Calculated properties

PBE gives Cu3VSe2S2 (Cmm2) a mean interatomic distance between selenium and its 4 nearest neighbouring atoms of 2.418 Å.
PBEsol predicts that ordered Cd₀.₅Zn₀.₅O (No. 115) has a mean atomic volume of 13.9 Å3/atom.
PBE gives the (010) surface of Ni2GeSi (Pmc21) (11.5 Å film) an avg. NN distance rNN of 2.307 Å, a slab thickness between the outermost nuclei of 10.09 Å and a minimum atomic pair distance r_min of 2.231 Å.
HSE06@PBE gives C3 Ge1 (No. 115) a computed electronic band gap of 2.27 eV.